Simulation summary

According to r²SCAN, B19 IrW (space group Pmma) has a volumetric mass density of 20.99 g cm⁻³, an energy relative to competing phases of -26 meV/atom, a cohesive energy Ec of 7.85 eV per atom and a N(EF) of 0.59 per eV per atom.
At the r²SCAN level, Co₃Ir₂ (space group C2/m) shows a volumetric mass density of 14.92 g cm⁻³, an energy relative to competing phases of 68 meV/atom, a cohesive energy Ec of 5.62 eV per atom and a N(EF) of 1.07 per eV per atom.
According to r²SCAN+rVV10, SeSi₂ (space group Cmcm) has a volumetric mass density of 3.27 g cm⁻³, an energy relative to competing phases of 53 meV/atom and a cohesive energy Ec of 4.31 eV per atom.
At the r²SCAN level, Be₂CdTe₃ (space group Cc) shows a volumetric mass density of 5.41 g cm⁻³ and a cohesive energy Ec of 3.05 eV per atom.
According to r²SCAN+rVV10, H₃NaO₆Se₂ (space group P2₁/c) has a volumetric mass density of 3.39 g cm⁻³, an energy relative to competing phases of -8 meV/atom and a cohesive energy Ec of 3.67 eV per atom. When it is measured, the density is 3.18 g/cm³ (298 K, X-ray density, X-ray diffraction).
At the r²SCAN level, TaVB (space group P42/mnm) shows a volumetric mass density of 10.57 g cm⁻³, an energy relative to competing phases of 686 meV/atom, a cohesive energy Ec of 6.29 eV per atom and a N(EF) of 0.42 per eV per atom.
According to r²SCAN, Rh₂SiY (space group P6₃/mmc) has a volumetric mass density of 8.11 g cm⁻³, an energy relative to competing phases of 21 meV/atom, a cohesive energy Ec of 5.99 eV per atom and a N(EF) of 0.34 per eV per atom.
According to r²SCAN, Al₅LaPt₂ (space group Immm) has a volumetric mass density of 7.38 g cm⁻³, an energy relative to competing phases of 12 meV/atom, a cohesive energy Ec of 5.13 eV per atom and a N(EF) of 0.26 per eV per atom.
At the PBEsol level, SrAu2Zn3 (space group P6/mmm) shows a volumetric mass density of 9.90 g cm⁻³, an energy relative to competing phases of 5 meV/atom and a N(EF) of 0.43 per eV per atom.
According to PBEsol, BIr₃Sc (space group Pm3̄m) has a volumetric mass density of 15.24 g cm⁻³, an energy relative to competing phases of 93 meV/atom and a N(EF) of 0.42 per eV per atom.
According to r²SCAN, As₂PSr (space group C2/m) has a volumetric mass density of 4.56 g cm⁻³, an energy relative to competing phases of 11 meV/atom and a cohesive energy Ec of 3.47 eV per atom.
According to r²SCAN, Al₄Fe₃Mn₂ (space group I4/mmm) has a volumetric mass density of 5.48 g cm⁻³, an energy relative to competing phases of 98 meV/atom, a cohesive energy Ec of 4.05 eV per atom and a N(EF) of 0.58 per eV per atom.
According to r²SCAN, V (space group Im-3m) has a volumetric mass density of 6.38 g cm⁻³, an energy relative to competing phases of 0 meV/atom, a cohesive energy Ec of 4.67 eV per atom and a N(EF) of 1.67 per eV per atom. Experiment gives it a density of 5.96 g/cm³ (bcc, 298 K) and a cohesive energy of 5.31 eV per atom (tabulated as surface binding energy, taken equal to cohesive energy).
According to r²SCAN, Ru₂Si (space group Pnma) has a volumetric mass density of 9.81 g cm⁻³, an energy relative to competing phases of 39 meV/atom, a cohesive energy Ec of 6.15 eV per atom and a N(EF) of 0.73 per eV per atom. In the lab, it shows a density of 9.75 g/cm³ (orthorhombic).
According to r²SCAN, AlPO4 (space group P6222) has a volumetric mass density of 2.37 g cm⁻³, an energy relative to competing phases of 14 meV/atom and a cohesive energy Ec of 5.90 eV per atom. Experiment gives AlPO4 (berlinite, P3121) a density of 2.57 g/cm³.
At the r²SCAN level, calcite-type BGaO₃ shows a volumetric mass density of 4.98 g cm⁻³, an energy relative to competing phases of -28 meV/atom and a cohesive energy Ec of 5.85 eV per atom.
At the r²SCAN level, Cu3Sn (space group Cmcm) shows a volumetric mass density of 9.15 g cm⁻³, an energy relative to competing phases of 30 meV/atom, a cohesive energy Ec of 3.71 eV per atom and a N(EF) of 0.23 per eV per atom. Measurements on Cu3Sn (phase not stated) find a density of 8.9 g/cm³ (298 K).
At the r²SCAN+rVV10 level, CsSO2F (space group P21/m) shows a volumetric mass density of 3.39 g cm⁻³, an energy relative to competing phases of 61 meV/atom and a cohesive energy Ec of 4.05 eV per atom.
At the r²SCAN level, ferroelectric Bi₂O₉SrTa₂ shows a volumetric mass density of 8.66 g cm⁻³, an energy relative to competing phases of -19 meV/atom and a cohesive energy Ec of 5.99 eV per atom. In the lab, it shows a density of 8.801 g/cm³ (from XRD lattice parameters).
According to r²SCAN, eta-Hf₃N₂ has a volumetric mass density of 13.50 g cm⁻³, an energy relative to competing phases of -28 meV/atom, a cohesive energy Ec of 7.34 eV per atom and a N(EF) of 0.25 per eV per atom.
At the r²SCAN level, MoNiP₂ (space group P6₃/mmc) shows a volumetric mass density of 6.72 g cm⁻³, an energy relative to competing phases of -30 meV/atom, a cohesive energy Ec of 4.89 eV per atom and a N(EF) of 0.26 per eV per atom.
At the r²SCAN level, cubic perovskite BaO₃Pu shows a volumetric mass density of 8.41 g cm⁻³, an energy relative to competing phases of 46 meV/atom and a cohesive energy Ec of 6.05 eV per atom. Experimentally, BaO3Pu (Pm-3m) has a density of 8.52 g/cm³ (cubic).
At the r²SCAN level, GeLiS₂ (space group P1̄) shows a volumetric mass density of 2.82 g cm⁻³, an energy relative to competing phases of 31 meV/atom and a cohesive energy Ec of 3.66 eV per atom.
According to r²SCAN, Al₄Fe₇Ga (space group P3̄m1) has a volumetric mass density of 6.27 g cm⁻³, an energy relative to competing phases of 48 meV/atom, a cohesive energy Ec of 4.33 eV per atom and a N(EF) of 0.66 per eV per atom.
At the r²SCAN level, Ga₂NiZr₆ (space group P6̄2m) shows a volumetric mass density of 6.90 g cm⁻³, an energy relative to competing phases of 10 meV/atom, a cohesive energy Ec of 5.39 eV per atom and a N(EF) of 1.07 per eV per atom.
According to r²SCAN, Zn(C₃H₂O₂N₃)(HCO₂) (space group Pca2₁) has a volumetric mass density of 2.07 g cm⁻³, an energy relative to competing phases of 375 meV/atom and a cohesive energy Ec of 4.72 eV per atom.
At the r²SCAN level, Nb₅Se₄ (space group I4/m) shows a volumetric mass density of 7.60 g cm⁻³, an energy relative to competing phases of 12 meV/atom, a cohesive energy Ec of 5.50 eV per atom and a N(EF) of 0.53 per eV per atom.
According to r²SCAN, Hf₆N (space group P3̄1m) has a volumetric mass density of 13.15 g cm⁻³, an energy relative to competing phases of 11 meV/atom, a cohesive energy Ec of 6.80 eV per atom and a N(EF) of 0.66 per eV per atom.
At the r²SCAN level, ZrFe4Si2 (space group P42/mnm) (no spin) shows a volumetric mass density of 7.17 g cm⁻³, a cohesive energy Ec of 4.98 eV per atom and a N(EF) of 1.244 per eV per atom. Experiment gives ZrFe4Si2 (P42/mnm) a density of 6.63 g/cm³.
According to r²SCAN, CdIn₃Zr₂ (space group Cmmm) has a volumetric mass density of 8.10 g cm⁻³, an energy relative to competing phases of -9 meV/atom, a cohesive energy Ec of 3.66 eV per atom and a N(EF) of 0.39 per eV per atom.
According to r²SCAN+U, GeNiO₆Te (space group P312) has a volumetric mass density of 6.18 g cm⁻³ and an energy relative to competing phases of 19 meV/atom.
At the r²SCAN level, GeY₂ (space group Cmcm) shows a volumetric mass density of 5.21 g cm⁻³, an energy relative to competing phases of 77 meV/atom, a cohesive energy Ec of 4.80 eV per atom and a N(EF) of 0.27 per eV per atom.